Calculated properties

orthorhombic ordered Mg0.4Cd0.2Zn0.4Se in No. 44
functional: an optimally tuned hybrid (PBE-based, with a spin-orbit correction)
theoretical excess of the least direct gap over the band gap, by the optimally tuned hybrid: 0.00 eV

CdZnSeS in R3m
functional: r²SCAN+rVV10
formation energy: -0.77 eV per atom

TiO2 in P21/m
functional: r²SCAN
lattice thermal conductivity in its best direction at 300 K by the Boltzmann equation in r2SCAN: 10.20 W/(m K)

monoclinic Ti5O in No. 15
functional: r²SCAN
spread of the superconducting gap over the Fermi surface in r2SCAN: 93 %
coherence length without defects in r2SCAN: 183 nm
London penetration depth without defects in r2SCAN: 120 nm
product of λ and the phonons' mean square energy in r2SCAN: 271 meV²
logarithmic mean energy of the phonons that couple in r2SCAN: 18.0 meV

tetragonal ThCu2Si2 in No. 139
functional: r²SCAN
formation energy: -0.60 eV per atom

orthorhombic La2In3Sn3(011) surface in No. 47
functional: r²SCAN
surface energy: 0.75 J/m²

hexagonal Ti3V2Si3(10-10) surface in No. 193
functional: r²SCAN
surface energy: 2.52 J/m²

alpha-Li3AlH6
functional: an optimally tuned hybrid
theoretical band gap: 6.11 eV

tetragonal MgAs2 in No. 98
functional: r²SCAN
density: 3.98 g/cm³
energy above competing phases: 46 meV/atom
cohesive energy: 2.91 eV/atom

TiGeSi in Cmcm
functional: linear response in r²SCAN
electron-phonon coupling λ: 0.18

MnP-type PdGe
functional: linear response in r²SCAN
electron-phonon coupling λ: 0.317

inverse trirutile Cr2TeO6(211) surface
functional: r²SCAN
surface energy: 1.43 J/m²